DFT results

[rev-vdW-DF2] clean Al(111), ordered monolayer of the carboxylic acid C13H10O2 (R-COOH → RCOO* + ½ H2, R = biphenyl-4-yl), molecules packed at 4.15 per nm², 2 to a cell (remark: not checked against measurements): work function Φ of the uncoated substrate = 4.24 eV
[optB88-vdW on rev-vdW-DF2 geometries] pristine TiN(100), ordered monolayer of the alcohol C10H5F17O (R-OH → RO* + ½ H2, R = 1H,1H,2H,2H-perfluorodecyl), molecules packed at 2.8 per nm², 1 to a cell (remark: not checked against measurements; noisy by about 0.05 eV): work function Φ of the uncoated substrate = 3.19 eV
[rev-vdW-DF2] clean Ir(111), ordered monolayer of the thiol C10H5F17S (R-SH → RS* + ½ H2, R = 1H,1H,2H,2H-perfluorodecyl), molecules packed at 2.62 per nm², 1 to a cell (remark: not checked against measurements): work function Φ of the uncoated substrate = 5.79 eV